* RuSi in Pm-3m, in tension along [211], other stresses relaxed: RPBE (remark: past the first instability in r2SCAN) true tensile stress (at 22.5% tensile strain) 19.8 GPa, true tensile stress (at 25% tensile strain) 19.8 GPa, true tensile stress (at 27.5% tensile strain) 19.7 GPa, true tensile stress (at 30% tensile strain) 19.5 GPa, true tensile stress (at 32.5% tensile strain) 17.7 GPa
* tungsten disilicide (WSi₂) in I4/mmm, tetragonal, C11b-type structure, tensile axis [111], uniaxial stress state: RPBE (remark: past the first instability in r2SCAN) true tensile stress (at 12.5% tensile strain) 33.9 GPa, true tensile stress (at 15% tensile strain) 36.0 GPa, true tensile stress (at 17.5% tensile strain) 36.9 GPa, true tensile stress (at 20% tensile strain) 35.6 GPa
* strontium fluoride (SrF₂) in Fm3̄m, cubic, CaF2-type, under uniaxial tensile stress along [100]: RPBE true tensile stress (at 1% tensile strain) 0.90 GPa, true tensile stress (at 2.5% tensile strain) 2.24 GPa, true tensile stress (at 5% tensile strain) 4.44 GPa, true tensile stress (at 7.5% tensile strain) 6.61 GPa, true tensile stress (at 10% tensile strain) 8.74 GPa, true tensile stress (at 12.5% tensile strain) 10.8 GPa
* hafnium disilicide (HfSi₂) in Cmcm, orthorhombic, C49, cell axes c < a < b, [010] tensile loading with transverse stresses relaxed to zero: GGA-PBEsol true tensile stress (at 15% tensile strain) 17.2 GPa, true tensile stress (at 17.5% tensile strain) 18.7 GPa, true tensile stress (at 20% tensile strain) 19.5 GPa, true tensile stress (at 21.4% tensile strain) 19.6 GPa, true tensile stress (at 22.5% tensile strain) 19.5 GPa, true tensile stress (at 23.8% tensile strain) 19.2 GPa
* Mo in Im-3m, ordered alloy with Zr on 1 of 16 Mo sites, neutral Mo15Zr cell of symmetry Pm-3m, in tension along [100], other stresses relaxed: r²SCAN true tensile stress (at 1% tensile strain) 3.65 GPa, true tensile stress (at 2.5% tensile strain) 8.79 GPa, true tensile stress (at 5% tensile strain) 16.4 GPa, true tensile stress (at 7.5% tensile strain) 22.7 GPa, true tensile stress (at 10% tensile strain) 27.2 GPa, true tensile stress (at 11.2% tensile strain) 28.3 GPa
* cobalt (Co) in Fm3̄m, cubic, under uniaxial tension along [100], all other stress components relaxed: r²SCAN (remark: past the first instability in PBEsol) true tensile stress (at 15% tensile strain) 24.6 GPa, true tensile stress (at 17.5% tensile strain) 27.0 GPa, true tensile stress (at 20% tensile strain) 28.8 GPa, true tensile stress (at 21.2% tensile strain) 29.3 GPa, true tensile stress (at 21.9% tensile strain) 29.6 GPa, true tensile stress (at 22.5% tensile strain) 30.0 GPa
* CuI in F-43m, in tension along [100], other stresses relaxed: RPBE (remark: past the first instability in r2SCAN) true tensile stress (at 30% tensile strain) 7.65 GPa, true tensile stress (at 32.5% tensile strain) 8.17 GPa, true tensile stress (at 35% tensile strain) 8.65 GPa, true tensile stress (at 37.5% tensile strain) 9.08 GPa, true tensile stress (at 40% tensile strain) 9.46 GPa, true tensile stress (at 42.5% tensile strain) 9.80 GPa
* platinum dialuminide (PtAl₂) in Fm3̄m, cubic, fluorite-type structure, uniaxial strain normal to (111), lateral lattice fixed: r²SCAN true tensile stress (at 1.2% tensile strain) 2.45 GPa, true tensile stress (at 3% tensile strain) 5.80 GPa, true tensile stress (at 6% tensile strain) 10.8 GPa, true tensile stress (at 9% tensile strain) 15.0 GPa, true tensile stress (at 12% tensile strain) 18.3 GPa, true tensile stress (at 15% tensile strain) 20.8 GPa
* aluminum arsenide (AlAs) in F4̄3m, cubic, uniaxial tension along [111] superimposed on a constant hydrostatic tensile stress of 2 GPa, other stress components relaxed, stress and strain relative to the hydrostatic state: RPBE true tensile stress (at 15% tensile strain) 9.80 GPa, true tensile stress (at 16.2% tensile strain) 9.65 GPa, true tensile stress (at 17.5% tensile strain) 9.30 GPa
* dinickel silicide (Ni₂Si) in Pnma, orthorhombic, isostructural with Co₂Si, axes chosen so that b < a < c, pulled parallel to [001], only the axial stress nonzero: GGA-PBEsol true tensile stress (at 13.8% tensile strain) 14.3 GPa, true tensile stress (at 14.4% tensile strain) 14.4 GPa, true tensile stress (at 14.7% tensile strain) 14.4 GPa, true tensile stress (at 15% tensile strain) 10.7 GPa
* niobium trialuminide (NbAl₃) in I4/mmm, tetragonal, D0₂₂-type, tensile strain along [101] with all other stress components relaxed: r²SCAN true tensile stress (at 1% tensile strain) 2.64 GPa, true tensile stress (at 2.5% tensile strain) 6.26 GPa, true tensile stress (at 5% tensile strain) 11.5 GPa, true tensile stress (at 7.5% tensile strain) 15.7 GPa, true tensile stress (at 10% tensile strain) 18.9 GPa, true tensile stress (at 12.5% tensile strain) 21.1 GPa
* BN in P63/mmc, layered hexagonal structure, in tension along [2-1-10], other stresses relaxed: r²SCAN+rVV10 (remark: past the first instability in r2SCAN+rVV10) true tensile stress (at 25% tensile strain) 111.5 GPa, true tensile stress (at 27.5% tensile strain) 113.8 GPa, true tensile stress (at 30% tensile strain) 115.1 GPa, true tensile stress (at 32.5% tensile strain) 116.2 GPa, true tensile stress (at 35% tensile strain) 116.6 GPa, true tensile stress (at 37.5% tensile strain) 116.8 GPa
* Ru in Fm-3m, under a constant hydrostatic pressure of 8 GPa, in tension along [100], other stresses relaxed, stress and strain counted from the hydrostatic state: GGA-PBEsol true tensile stress (at 1% tensile strain) 3.63 GPa, true tensile stress (at 2.5% tensile strain) 8.99 GPa, true tensile stress (at 5% tensile strain) 18.4 GPa, true tensile stress (at 7.5% tensile strain) 27.4 GPa